Computed values

tetragonal Y3PdZn2 in P4/mmm, ε_[001] = +2.4%, uniaxial
functional: r2SCAN meta-GGA
cell length a: 3.521 Å
c-axis lattice parameter: 10.83 Å
crystallographic density D_x: 6.233 g/cc
nearest-neighbor distance averaged over all atoms: 3.055 Å
shortest bond length from Zn to its first coordination sphere: 3.068 Å
longest Zn bond length in the first coordination shell: 3.622 Å

tetragonal Pr2Zr2O5S2 in I4/mmm, at 5 GPa
functional: PET-OMat-S+D3(BJ) (machine-learned potential)
cell volume per atom: 17 Å3/atom

tetragonal Co3FeAl4 in P4/mmm
functional: DFT (PBEsol)
crystallographic density D_x: 6.255 g/cc
nearest-neighbor distance averaged over all atoms: 2.440 Å
cell length a: 2.825 Å
c-axis lattice parameter: 11.33 Å
mean distance d_avg of the 14 nearest atoms from the Co site: 2.612 Å

triclinic tetrathiafulvalene (C6H4S4), at 0.5 GPa
functional: rVV10
remark: without LO-TO splitting
highest phonon wavenumber at q = 0 (without LO–TO splitting): 3145 cm-1

hexagonal WTiS2Se2 in P-6m2
functional: rev-vdW-DF2
formation energy per atom: -0.9 eV atom⁻¹

cubic MnPtNiSn in F-43m, at 4 GPa
functional: WC
N(E) within ~0.2 eV of E_F: 0.593 states/eV per atom
mean magnitude of the group velocity on the Fermi surface: 4.999 10⁵ m/s
spin polarization ratio near the Fermi energy: -26.55 %
largest local spin magnetic moment μ_spin: 3.588 Bohr magnetons

Ag3AsS3Te in R3m
functional: PET-MAD-S 1.6 (machine-learned potential)
remark: doubtful: it relaxed to a cell whose proportions differ from the given one's by over 8%
B_0: 12 GPa

monoclinic C2H16B9N in P21
functional: HSE06+D3(BJ)
calculated band gap: 4.5 eV

monoclinic LaY5Bi6 in C2/m, -2.4% [100] uniaxial strain, lateral dimensions fixed
functional: r2SCAN meta-GGA
N(E) within ~0.4 eV of E_F: 0.127 states/eV per atom
ΔE vs. the undeformed cell: 6.326 meV atom⁻¹
uniaxial tensile stress (negative in compression): -2.601 GPa

monoclinic Ca2Pb4Se3S3 in P2/m
functional: DFT-LDA
frequency of the lowest Γ-point optical mode (negative values denote imaginary frequencies): 34.48 cm-1

trigonal Ca3FeNb2O9 in P-3m1, at 12 GPa
functional: DFT (PBEsol)
remark: doubtful: the cells may be in different spin or electronic states, so their differences needn't come from the stated change
largest local spin magnetic moment μ_spin: 0.000 Bohr magnetons

trigonal CoNi2CuSn4 in P3m1
functional: DFT-LDA
N(E) within ~0.2 eV of E_F: 0.575 states/eV per atom

tetragonal Ba2HfO4 in I4/mmm
functional: DFT (PBEsol)
B_0: 121 GPa

triclinic C12H14N4O6Hg in P-1, at the lattice parameters of C12H14N4O6Zn
functional: DD-r²SCANH
calculated direct band gap: 5.505 eV

tetragonal Pb3In2O5Se in P4/mmm
functional: SCAN0
calculated direct band gap: 2.090 eV

monoclinic Fe2Cr3O12 in P21/c
functional: DFT (PBEsol)
remark: not the ground state
largest local spin magnetic moment μ_spin: 3.711 Bohr magnetons